We ran DFT-r2SCAN on Zn substituting for Ga (site 1 of 3) in Sr2Pd3AuGa4 [P-4m2] (1 in 16) and found that its electronic density of states near the Fermi level (within about 0.4 eV) is 0.470 states/eV per atom.
When a neutral titanium-on-indium antisite defect in Ti₄ZnInN₂ [P6̄m2, No. 187] (32-atom cell) is calculated with DFT-PBEsol, the electronic density of states near the Fermi level (within about 0.4 eV) is 0.613 states/eV per atom.